Simulation summary

HSE run on K2CuZnF6 (P4/mmm, No. 123) finished: calculated band gap = 2.42 eV
r2SCAN+rVV10 run on TlHgI (P4/nmm, No. 129) finished: calculated band gap = 0.54 eV
r²SCAN run on Ti4AuC2P (P-6m2, No. 187) finished: calculated band gap = 0.00 eV
HSE run on KAgYBr6 (C2, No. 5) finished: calculated band gap = 1.17 eV
r²SCAN run on LaRuGa4 (Pmma, No. 51) finished: calculated band gap = 0.00 eV
r2SCAN+U+rVV10 run on Cu(C2SO4F3)2·4H2O (P-1, No. 2) finished: calculated band gap = 2.90 eV
r²SCAN run on FePd6Zn2 (P42/mnm, No. 136) finished: calculated band gap = 0.00 eV
HSE run on Ti2VS4 (C2/m) finished: calculated band gap = 0.55 eV
HSE run on YScGeO5 (C2/c, No. 15) finished: calculated band gap = 5.35 eV
r²SCAN run on La2Pt3GaSn4 (P-4m2) finished: calculated band gap = 0.00 eV
HSE run on RbCeVO5 (C2/c, No. 15) finished: calculated band gap = 3.89 eV
HSE run on Sr2MnS3 (Pnma, No. 62) finished: calculated band gap = 3.04 eV